DFT results

Within harmonic transition-state theory on RPBE//rev-vdW-DF2, N2H4(ads) → NH2NH(ads) + H(ads) on Mo(110) at an O precoverage of 10.7 nm⁻² (A = 1.12 nm²) (remark: the layer has a lower arrangement that the search missed; the barrier may be too high, as the path starts above the reactants' lowest state; any barrier to entering the layer is left out) is found to have a log10 of the probability of reaction per impinging gas molecule at 300 °C, provided the layer does not block it of -6.5.

Within harmonic transition-state theory on r²SCAN+rVV10//rev-vdW-DF2, acac ligand detachment from Ir(acac)3* to give Ir(acac)2* + acac* on Ir(111) with O preadsorbed at 5.0 × 10¹⁴ atoms/cm² (1.61 nm² cell, acac: acetylacetonate) (remark: the same calculation in rev-vdW-DF2 missed its lab check on clean surfaces' barriers; any barrier to entering the layer is left out; DFT didn't follow the whole path; may be too fast, as any rise to the separated fragments isn't counted) is found to have a log10 of the probability of reaction per impinging gas molecule at 300 °C, provided the layer does not block it of 0.0.

the reaction Ru(cymene)(chd)* → Ru(cyclo[CH2CHCHCHCHCH])(cymene)* + H* on Ru(0001) precovered with 5.0 H per nm² (1.59 nm² cell, chd: 1,3-cyclohexadiene, cymene: p-cymene) was studied in harmonic transition-state theory on rev-vdW-DF2 (remark: this method missed its lab check on clean surfaces' barriers; the search may have missed a lower arrangement of the layer; any barrier to entering the layer is left out; may be too fast, as any rise to the separated fragments isn't counted), where its log10 of the probability of reaction per impinging gas molecule at 300 °C, provided the layer does not block it equals 0.0.

Within harmonic transition-state theory on rev-vdW-DF2, the reaction Ni(acac)2* → Ni(acac)* + acac* on Al/Ni-terminated NiAl(110) precovered with 12.2 Al per nm² (1.64 nm² cell, acac: acetylacetonate) (remark: this method missed its lab check on clean surfaces' barriers; the barrier may be far too high, as the path may not begin at the reactant's lowest pose; the saddle has no imaginary mode on a rigid slab; the saddle is mainly another motion than the bond's breaking; may be too fast, as any rise to the separated fragments isn't counted) is found to have a reactive sticking coefficient at 300 °C (log10) of 0.0.